Simulation summary

[PBEsol] Si: silicon with 1 N and 1 H added, and 3 Si removed, in charge state −2, structure 424b20: E − E_initial = -0.07 eV
[PBEsol] HfO2: polar orthorhombic HfO2 with 1 H added, in charge state +1, structure 7dbc4e: E − E_initial = -0.55 eV